DFT results

crystal & symmetry & method & lowest q = 0 optical phonon frequency ν$_{opt}$ (minus sign if imaginary) [cm-1] \\
\hline
SO2 & P42/mbc & r2SCAN+D3(BJ) & -38.26 \\
Pd$_4$AuSn & #12 & DFT (PBEsol) & 97.96 \\